AlN, silver incorporated on the aluminum sublattice, charge -1, spin 1/2, about C3v symmetry, nucleus: Al with 4 N at 1.84 to 1.91 Å, 4.97 Å from the atom with the most spin, mean of 3 alike | HSE06 (remark: the isotropic part lacks core polarization) | isotropic component of the aluminum-27 hyperfine interaction: 1.86 MHz | b(²⁷Al) = (A∥ − A_iso)/2: 0.82 MHz
gaseous Mg(EtCp)(NH2), name: amido(ethylcyclopentadienyl)magnesium | ωB97X-D3(BJ) | shortest center-to-ligand Mg-C distance: 2.298 Å | maximum centre-to-ligand Mg–C distance: 2.313 Å | d(Mg–N): 1.892 Å | EtCp-Mg-N angle: 177 degrees
product complex of the gas-phase protolysis Rh(CH2CHCHCH2)Cp + CH3OH → Rh(CH2CHCHCH2)(CH3O) + CpH, singlet | r²SCAN-D4//ωB97X-D3(BJ) (remark: not checked against measurements) | relative enthalpy at 298 K (vs. separated reactants): 69.3 kJ mol⁻¹
amorphous indium zinc oxide with an atomic In:Zn ratio of 1:1, O atom (of a hydroxyl; neighbours In at 2.13 Å (which has 6 O), In at 2.24 Å (6 O); H at 0.975 Å; 0.98 Å from the defect) at interstitial H (charge +1; as a hydroxyl; nearest metals In at 2.6 Å, In at 2.6 Å, In at 2.8 Å, Zn at 2.9 Å and Zn at 3.1 Å) | r2SCAN (remark: such values missed their lab check; a learned potential made the glass) | ¹⁷O C_Q: -5.81 MHz | ηQ: 0.65